First-principles data

Crystal; Symmetry; System; Method; Remark; Ionization energy [eV]
rhombohedral InGaSSe; R3m; free-standing 2D crystal, 1-layer; optB86b-vdW; doubtful; 6.06
rock-salt calcium monoselenide(001) surface; -; 14.7 Å thick film; PBEsol; -; 4.77